First-principles data

[HSE06] wurtzite ZnO with Co on 16.7% of the cation sites, stress-free, one quasi-random Zn40Co8O48 cell, single domain (remark: not checked against measurements; an electronic state is unsure): stiffness tensor element c11 = 211 GPa, stiffness tensor element c12 = 122 GPa, stiffness tensor element c13 = 106 GPa, stiffness tensor element c33 = 216 GPa, stiffness tensor element c44 = 41 GPa